Simulation summary

crystal, space group, case, functional, remark, result
PaPd2Sn, Fm-3m, (110) surface, "PET-MAD, on a structure that it relaxed and DFT didn't", -, "adsorption energy of H by a learned potential, which relaxed the structure -0.46 eV"
Ni3Pt2Be2, "I4/mmm, No. 139", -, PBE, -, density 12.36 g/cm³; cohesive energy 4.96 eV/atom; states at Fermi level 0.93 per eV per atom
Zr3Mn3BeAs2, "P-62m, No. 189", -, r2SCAN, -, energy of formation -0.74 eV per atom
lanthanum nitride, "Pnma, No. 62", -, r2SCAN, -, net moment 0.00 μB per atom
In2Re3Se6, "C2/c, No. 15", -, r2SCAN, -, net moment 0.00 μB per atom
Ge-doped GaAs (1×10¹⁶ cm⁻³) under +0.4% strain, -, -, VASP (r2SCAN), -, binding energy 26.9 meV; rms radius 3.61 nm; freeze-out temperature 84.0 K
lithium tetrafluoronickelate(II), "Cmmm, No. 65", -, r2SCAN, -, largest atomic moment 1.69 μB; magnetisation 0.00 T; lead of parallel spins over the best other order -1 meV per magnetic atom
"Ag on Pd(100), at 425 K and 100 ML/s", -, -, PBE hop and exchange barriers with kinetic Monte Carlo, -, atoms swapped into the seed 0.0 %
BaPaIr2, Fm-3m, (111) surface, r2SCAN, perhaps lowered by a distortion, surface energy 0.25 J/m²
"500 °C-annealed ZnSe with a ZnS content of 40% and lithium doping of 10^17 cm⁻³ (growth conditions: 825 °C, anion share 1, 10^−1 bar hydrogen)", -, -, our DFT code (r2SCAN), "hydrogen from H2 or its compound with the anion, whichever gives it the lower chemical potential", log10 of the holes per cm³ 17.12; log10 of the solubility per cm³ 20.08; supersaturation -1.12 eV
Rb3CaH5, "P4/mmm, No. 123", -, r2SCAN, -, net moment 0.00 μB per atom
Ba2PtGe3, "P6/mmm, No. 191", (11-21) slab, r2SCAN, -, surface energy 0.75 J/m²
Rh3Sb2Te6, "R-3, No. 148", -, r2SCAN, -, volume 25.0 Å³ per atom
Sr2Pt2Zn, Immm, -, PBE, -, net moment 0.00 μB per atom
InTiSeBr5, "Pc, No. 7", -, r2SCAN+rVV10, -, density 4.59 g/cm³; energy above competing phases 27 meV/atom; cohesive energy 3.35 eV/atom
Mo3B2S9, "P-62m, No. 189", (10-12) slab, r2SCAN+rVV10, -, surface energy 1.07 J/m²